## cheremnykhite (Pb3Zn3V2TeO14)
r²SCAN+rVV10 results
bulk modulus: 70 GPa

## orthorhombic CaGe [Cmcm]
r²SCAN results
density: 3.81 g/cm³
energy above competing phases: -49 meV/atom
cohesive energy: 3.74 eV/atom
states at Fermi level: 0.35 per eV per atom